Simulation summary

At the PBEsol+DMFT level, a substitutional Mn impurity at the Cr site (Mn_Cr) in MoVCrO₇ in P-1, No. 2 (1 of 4 replaced) shows a largest persistent d-electron local moment in the paramagnet of 3.824 Bohr magnetons and a largest unscreened (instantaneous) d-shell local moment of 3.912 Bohr magnetons. According to PBEsol+DMFT, the (10-10) face of RhLiS₂ in P-3m1, No. 164 (d_slab = 6.2 Å) has a largest persistent d-electron local moment in the paramagnet of 0.045 Bohr magnetons and a largest unscreened (instantaneous) d-shell local moment of 1.191 Bohr magnetons.